DD-RSH-CAM with spin-orbit coupling predicts that monoclinic ZnSc₃InGa₄TiO₁₅ (space group C2/m) has a theoretical energy gap of 5.88 eV.
r²SCAN+rVV10 predicts that the (103) facet of tetragonal CeZnAsN (space group P4/nmm) (remark: may be polar) has a surface formation energy of 1.07 J/m^2.
PET-MAD, by classical dynamics at 300 K gives monoclinic Lu₂Sc₄WN₈ (space group Cm) (temperature: 1600) a linear thermal expansion coefficient at room temperature from molecular dynamics with a universal interatomic potential of 11.2 10⁻⁶/K.
RPBE predicts that the (20-25) surface of Pd15S2 (space group R-3) has a RPBE-calculated hydrogen adsorption energy ΔE_H* of -0.41 eV.
r2SCAN predicts that orthorhombic Fe₈GaGe₂ (space group Immm) has a max. atomic moment of 2.65 μ_B, a magnetization of 1.66 T, a spin polarization ratio at the Fermi energy (absolute value) of 10 % and an energy by which FM order is favored over the best competing order of 53 meV per magnetic atom.
r2SCAN gives triclinic Tl₄Al₂SiTe₂S₅ (space group P1̄) a mean atomic volume of 29.9 A^3/atom.
r2SCAN gives monoclinic Hf₉Ta₇N₂₄ (space group C2) a net magnetic moment μ of 0.00 μB per atom.
r2SCAN gives rhombohedral La₄Ni₁₅Br (space group R3̄m) a shear modulus of 28 GPa and a Young's modulus of 77 GPa.
r2SCAN gives orthorhombic magnesium silicon nitride (space group Pmc2₁) a mean atomic volume of 10.6 A^3/atom.
r2SCAN predicts that the (001) facet of tetragonal ScCo₂B₂ (space group I4/mmm) (remark: on (001), nearest to B and Sc) has a DFT-r2SCAN energy of side-by-side CH₄ dissociation products of -0.55 eV.
r2SCAN predicts that cubic RbW₂O₆ (space group Fd3̄m) has a formation energy from the elements of -2.31 eV/atom.
r2SCAN predicts that the (221) facet of tetragonal ZrGaAl₂ (space group P4/mmm) has a workfunction of 4.12 eV.
QSGW predicts that monoclinic BiGaS₃ (space group Pm) has a theoretical energy gap of 3.19 eV.
r2SCAN gives the (100) facet of tetragonal niobium(IV) oxide (space group I4₁/a) a surface formation energy of 1.25 J/m^2.
r²SCAN+rVV10 predicts that VO(AsO4) (space group P42/mbc) has a calculated density of 3.73 g/cm³, an E_hull (compound itself excluded from the hull) of 33 meV atom⁻¹ and a cohesive energy of 5.05 eV/atom.
r2SCAN predicts that trigonal Ba₂In₂Ta₂O₉ (space group P3̄m1) has a shear modulus of 91 GPa and a Young's modulus of 232 GPa.